r2SCAN+rVV10//rev-vdW-DF2 gives the reaction CH3CC* → CH3C* + C* on Ru(0001) (remark: the same calculation in rev-vdW-DF2 missed its lab check) an intrinsic activation energy of the surface step, from the adsorbed reactant of 0.98 eV.

RPBE//rev-vdW-DF2 gives the reaction CH3NH* → CH3N* + H* on Ni(111) an intrinsic activation energy of the surface step, from the adsorbed reactant of 0.70 eV.

optB88-vdW//rev-vdW-DF2 predicts that the reaction N2* → 2 N* on Al-terminated Al3Ti(110) (remark: the same calculation in rev-vdW-DF2 missed its lab check) has an intrinsic activation energy of the surface step, from the adsorbed reactant of 0.25 eV and an energy of the activated complex relative to the reactant in the gas phase of -0.54 eV.

r2SCAN+rVV10//rev-vdW-DF2 gives the decomposition of adsorbed cyclo[CH2CH2CHCHCH] to adsorbed cyclopentadiene and adsorbed H on Rh(111) (remark: the same calculation in rev-vdW-DF2 missed its lab check; the saddle is mainly another motion than the bond's breaking; the slab's lower magnetic state isn't used) an intrinsic activation energy of the surface step, from the adsorbed reactant of 0.38 eV.

rev-vdW-DF2 gives the reaction cyclo[CH2CH2CH2CHCHCH]* → chd* + H* on Mo/N-terminated β-Mo2N(001) (chd: 1,3-cyclohexadiene) (remark: this method missed its lab check) an intrinsic activation energy of the surface step, from the adsorbed reactant of 0.40 eV.

RPBE//rev-vdW-DF2 gives the reaction TaCp(CO)3* → TaCp(CO)2* + CO* on Si-terminated TaSi2(10-12) (remark: the surface itself rearranges; the barrier may be far too high, as the path may not begin at the reactant's lowest pose; an earlier saddle may be higher) an intrinsic activation energy of the surface step, from the adsorbed reactant of 0.50 eV.

RPBE//rev-vdW-DF2 predicts that the reaction Al(C2H5)F* → Al(C2H5)* + F* on Al-terminated RuAl(100) has an intrinsic activation energy of the surface step, from the adsorbed reactant of 0.88 eV.

RPBE//rev-vdW-DF2 predicts that the reaction Ni(CH2CHCH2)(Cp)* → Ni(CH2CHCH)(Cp)* + H* on Ni/Si-terminated NiSi(111) has an intrinsic activation energy of the surface step, from the adsorbed reactant of 1.43 eV and an energy of the activated complex relative to the reactant in the gas phase of 0.86 eV.

r2SCAN+rVV10//rev-vdW-DF2 gives CHNH2* dissociation to CHNH* + H* at the (111) surface of molybdenum (remark: the same calculation in rev-vdW-DF2 missed its lab check) an intrinsic activation energy of the surface step, from the adsorbed reactant of 0.81 eV.

r2SCAN+rVV10//rev-vdW-DF2 predicts that the dissociation of adsorbed Ir(CH3C(O)CC(CH3)O)(acac) into Ir(acac)* and CH3C(O)CC(CH3)O* on Ir(211) (acac: acetylacetonate) (remark: the same calculation in rev-vdW-DF2 missed its lab check) has an intrinsic activation energy of the surface step, from the adsorbed reactant of 0.81 eV.

rev-vdW-DF2 predicts that the bond-breaking step Al(N(CH3)2)F2_ads → Al(N(CH3)2)F_ads + F_ads on the Al/Ir-terminated IrAl(110) slab (remark: this method missed its lab check) has an intrinsic activation energy of the surface step, from the adsorbed reactant of 0.90 eV and an energy of the activated complex relative to the reactant in the gas phase of -1.72 eV.

optB88-vdW//rev-vdW-DF2 predicts that the reaction AlCl* → Al* + Cl* on Al-terminated θ-CuAl2(001) (remark: the same calculation in rev-vdW-DF2 missed its lab check) has an intrinsic activation energy of the surface step, from the adsorbed reactant of 0.11 eV and an energy of the activated complex relative to the reactant in the gas phase of -1.53 eV.

r2SCAN+rVV10//rev-vdW-DF2 predicts that CH3C(N)NC(CH2)O* dissociation to CH3C(N)NC(CH)O* + H* at the (111) surface of copper (remark: the same calculation in rev-vdW-DF2 missed its lab check) has an intrinsic activation energy of the surface step, from the adsorbed reactant of 1.35 eV.

rev-vdW-DF2 gives H elimination from cyclo[CH(SiH2)CHCHCHCH]* to give cyclo[CH(SiH)CHCHCHCH]* + H* on the Si-terminated (112) face of tetragonal MoSi2 (remark: this method missed its lab check; the surface itself rearranges; the saddle has no imaginary mode on a rigid slab) an intrinsic activation energy of the surface step, from the adsorbed reactant of 0.53 eV.

rev-vdW-DF2 predicts that SiBr2Cl2* → SiBr2Cl* + Cl* on the Si-terminated C54-TiSi2(111) surface (remark: this method missed its lab check) has an intrinsic activation energy of the surface step, from the adsorbed reactant of 0.52 eV and an energy of the activated complex relative to the reactant in the gas phase of 0.07 eV.

RPBE//rev-vdW-DF2 predicts that the surface dissociation step CHNH* + * → HCN* + H* on Co/Si-terminated CoSi2(110) has an intrinsic activation energy of the surface step, from the adsorbed reactant of 1.44 eV.

optB88-vdW//rev-vdW-DF2 gives CHNH2_ad → CNH2_ad + H_ad on Al-terminated γ-TiAl (110) (remark: the same calculation in rev-vdW-DF2 missed its lab check) an intrinsic activation energy of the surface step, from the adsorbed reactant of 0.36 eV.

optB88-vdW//rev-vdW-DF2 gives the reaction Sc(acac)3* → Sc(acac)2* + acac* on Al/Sc-terminated Al3Sc(111) (acac: acetylacetonate) (remark: the same calculation in rev-vdW-DF2 missed its lab check; DFT didn't follow the whole path) an intrinsic activation energy of the surface step, from the adsorbed reactant of 0.58 eV and an energy of the activated complex relative to the reactant in the gas phase of -2.57 eV.

RPBE//rev-vdW-DF2 gives the surface dissociation step CHNH2* + * → CNH2* + H* on Co/Si-terminated CoSi(100) an intrinsic activation energy of the surface step, from the adsorbed reactant of 0.86 eV.

r2SCAN+rVV10//rev-vdW-DF2 gives the reaction (MeCp)* → cyclo[C(CH2)CHCHCHCH]* + H* on Si-terminated PtSi(011) (axes b < a < c) (remark: the same calculation in rev-vdW-DF2 missed its lab check; the barrier may be too low, as DFT didn't follow the whole path) an intrinsic activation energy of the surface step, from the adsorbed reactant of 0.95 eV.

rev-vdW-DF2 predicts that Hf(HBr)(NH)Br2* → Hf(NH)Br2* + HBr* on Hf/N-terminated HfN(100) (remark: this method missed its lab check; freeing the products takes more than this barrier; a reactant or product has no intact minimum; further bonds break past the saddle) has an intrinsic activation energy of the surface step, from the adsorbed reactant of 0.12 eV.

RPBE//rev-vdW-DF2 gives the reaction CNH2* → NH2* + C* on N-terminated ε-TaN(10-11) an intrinsic activation energy of the surface step, from the adsorbed reactant of 1.19 eV.

r2SCAN+rVV10//rev-vdW-DF2 predicts that the reaction Al(CH3)3* → Al(CH3)2* + CH3* on Al/Ni-terminated NiAl(110) precovered with 3.7 (Cp) per nm² (1.64 nm² cell) (remark: the same calculation in rev-vdW-DF2 missed its lab check on clean surfaces' barriers; it may split as it lands; the barrier may be too high, as the path starts above the reactants' lowest state; the saddle has no imaginary mode on a rigid slab; the saddle is mainly another motion than the bond's breaking) has an intrinsic activation energy of the surface step, from the adsorbed reactant of 1.33 eV.

RPBE//rev-vdW-DF2 predicts that the reaction cyclo[C(CHC)CHCHCHCH]* → CHCHC(CHC)CHCH* on Co(0001) has an intrinsic activation energy of the surface step, from the adsorbed reactant of 1.00 eV.

RPBE//rev-vdW-DF2 gives the reaction CH2C(CH)O* → CH2CCH* + O* on Si-terminated NiSi2(111) an intrinsic activation energy of the surface step, from the adsorbed reactant of 1.10 eV.

optB88-vdW//rev-vdW-DF2 gives W(C6H6)(a) → W(a) + C6H6(a) on the (112) face of tetragonal WSi2 terminated by Si (remark: the same calculation in rev-vdW-DF2 missed its lab check; only an estimate, as no saddle converged) an intrinsic activation energy of the surface step, from the adsorbed reactant of 2.05 eV.

r2SCAN+rVV10//rev-vdW-DF2 gives dissociation of adsorbed CH2CC into CHCC* and H* on Si-terminated NbSi2(10-12) (remark: the same calculation in rev-vdW-DF2 missed its lab check) an intrinsic activation energy of the surface step, from the adsorbed reactant of 0.93 eV.

r2SCAN+rVV10//rev-vdW-DF2 gives the surface dissociation step Ti(NH)F2* + * → TiNF2* + H* on N/Ti-terminated TiN(100) (remark: the same calculation in rev-vdW-DF2 missed its lab check) an intrinsic activation energy of the surface step, from the adsorbed reactant of 1.16 eV.

r2SCAN+rVV10//rev-vdW-DF2 predicts that WO2F2* dissociation to WOF2* + O* at the (110) surface of tungsten (remark: the same calculation in rev-vdW-DF2 missed its lab check) has an intrinsic activation energy of the surface step, from the adsorbed reactant of 0.26 eV and an energy of the activated complex relative to the reactant in the gas phase of -4.08 eV.

optB88-vdW//rev-vdW-DF2 predicts that the surface dissociation step HCHO* + * → HCO* + H* on Al/Rh-terminated RhAl(110) (remark: the same calculation in rev-vdW-DF2 missed its lab check) has an intrinsic activation energy of the surface step, from the adsorbed reactant of 0.51 eV and an energy of the activated complex relative to the reactant in the gas phase of -0.73 eV.